Computed values

Sb6S4Te5 (C2/m) was studied in r²SCAN+D3(BJ), where its hole effective mass (harmonic mean over directions) equals 0.412 m0.

Within DFT-r2SCAN, CuCdHgAlSe₄ (I4̄, tetragonal) is found to have a hole effective mass (harmonic mean over directions) of 0.212 m0, a Hill-averaged shear modulus G_H of 21.23 GPa, a Hill-averaged Young's modulus of 56.98 GPa, an elastic constant C11 of 78.17 GPa, an elastic constant C12 of 51.45 GPa and an elastic constant C13 of 51.46 GPa.

A sheet of CrS2 (R3m) (1 layer) was studied in rVV10 (remark: doubtful), where its hole effective mass (harmonic mean over directions) equals 0.941 m0.

Al₂InGaTeSeS₂ (Pm, monoclinic) was studied in DFT-HSE06, where its hole effective mass (harmonic mean over directions) equals 0.741 m0.